{"formula": "MoZn₃ intermetallic", "sg": "Pm3̄m, #221", "xc": "derived from the RPA on formation and cohesion (on r2SCAN's orbitals)", "E_form(RPA) of the compound, normalized to one Zn atom [eV]": -0.08}
{"formula": "Fe₃Zn intermetallic", "sg": "Cmmm, #65", "xc": "derived from the RPA on formation and cohesion (on r2SCAN's orbitals)", "E_form(RPA) of the compound, normalized to one Zn atom [eV]": -0.11}